First-principles data

[HSE06] Rb4SnPb3Br12 (I4/m), on the lattice of Cs4SnPb3Br12: calculated band gap = 2.31 eV
[LDA] Zr3TiS8 (R-3m), at 1 GPa: calculated band gap = 0.32 eV
[MACE-MPA-0 (machine-learned potential)] PbSn2S3 (P-3m1), -2.25% uniaxial strain along [1-100]: volume = 25.6 Å³/atom
[GGA-PBEsol] Cs2Li4ReO6 (P-3m1): elastic Debye temperature = 347.5 K
[r²SCAN] Ti3IrCo2 (P-3m1), +3% uniaxial strain along [1-100], other dimensions held: calculated band gap = 0.00 eV
[WC] MgLa2FeO6 (C2/m), at 6 GPa: density of states within about 0.2 eV of the Fermi level = 0.509 states/eV per atom, spin polarisation near the Fermi level = -100 %, largest spin moment on one atom = 1.617 μB
[MS1] Ni6AlTe2 (I4mm) (remark: doubtful: the average over energy may be far from the value at the Fermi level itself, and can even change the other way): density of states within about 0.2 eV of the Fermi level = 0.608 states/eV per atom
[rev-vdW-DF2] Bi3SbTe6 (R-3m), at 4 GPa (remark: doubtful: the gap is so narrow that the bands may be crossed or inverted): calculated smallest direct gap = 0.112 eV
[PET-OMAD-S (machine-learned potential)] SrAuIn2Ge (I4mm): bulk modulus = 58 GPa
[HSE06+D3(BJ)] HfW2S8 (P-3m1): calculated band gap = 1.40 eV
[HSE06] Ti3ZrBi2P2 (P3m1): calculated band gap = 0.00 eV
[BEEF-vdW] hexagonal Pt2Si, +6.75% shear strain between [1-100] and [0001]: calculated band gap = 0.00 eV
[LDA] Ir2Ga2Sn (P-3m1): volume = 16.9 Å³/atom
[GGA-PBEsol] CdGa4P4Se (R3m): volume = 21.4 Å³/atom
[HSE06] Ga2AsTe (P63/mmc): calculated band gap = 0.00 eV
[r²SCAN] BaHfSe3 (Amm2): mean electron mass = 0.23 m_e